Simulation summary

Crystal & Symmetry & System & Method & Remark & Result \\
\hline
tetragonal AgClSSr & #129 & - & PET-MAD-S 1.6 (machine-learned potential) & - & volume 23.1 Å³/atom \\
V2S3 & R-3c & at 6 GPa & HISS & - & density of states within about 0.2 eV of the Fermi level 0.157 states/eV per atom \\
SrAg2SiSe4 & I-42m & on the lattice of BaAg2SiSe4 & r2SCAN & - & calculated smallest direct gap 1.480 eV \\
cubic N3PZr4 & #221 & - & PET-OMAD-S (machine-learned potential) & - & energy of formation -1.55 eV/atom \\
orthorhombic As4La2Ni3Pd & #21 & - & HISS+SOC & - & volume 17.4 Å³/atom \\
trigonal Cd2Hg4STe5 & #156 & +1.5% uniaxial strain along [1-100] & PET-MAD-S 1.6 (machine-learned potential) & - & lowest optical phonon at the zone centre (negative if imaginary) 11.24 cm⁻¹ \\
PtMnSe4 & P2/m & - & HSE06 & not the ground state; doubtful: it includes the strain energy of another functional's geometry & energy of formation -0.48 eV/atom \\
tetragonal CuMgY2 & #123 & - & LDA+SOC & - & density of states within about 0.2 eV of the Fermi level 1.030 states/eV per atom; mean Fermi velocity 2.732 10⁵ m/s \\
rhombohedral CoGe4Pd & #166 & -3% biaxial strain in the (0001) plane, other dimensions held & LDA & - & calculated band gap 0.00 eV \\
orthorhombic Ge5Si3 & #38 & - & r2SCAN & - & energy of formation 0.01 eV/atom \\
monoclinic Al3GaP3Sb & #8 & - & HSE06 & - & volume 22.5 Å³/atom \\
orthorhombic AuCuGe2La2Zn4 & #38 & - & r2SCAN & - & density of states within about 0.4 eV of the Fermi level 0.374 states/eV per atom \\
rhombohedral GeIrSr2 & #160 & - & r2SCAN & - & density of states within about 0.2 eV of the Fermi level 0.801 states/eV per atom; mean Fermi velocity 4.020 10⁵ m/s; Drude plasma energy (mean over directions) 4.161 eV; Drude plasma energy (in the basal plane) 4.859 eV; resistivity times mean free path, ρλ (mean over directions) 16.75 10⁻¹⁶ Ω m²; resistivity times mean free path, ρλ (in the basal plane) 12.60 10⁻¹⁶ Ω m² \\
Mg4TeSe3 & P63mc & - & PET-OMat-S (machine-learned potential) & - & elastic Debye temperature 229.6 K \\
orthorhombic Ni2PbSc2 & #71 & - & r2SCAN & - & volume 17.6 Å³/atom \\
hexagonal CInMoTi & #186 & - & PET-OMat-S (machine-learned potential) & without LO-TO splitting & top optical phonon 643 cm-1 \\